Formula & Symmetry & Case & Theory & Remark & Surface energy per unit area [J/m2] \\
\hline
BeSnP2 & I-42d & (111) surface & r²SCAN & may be polar & 1.12 \\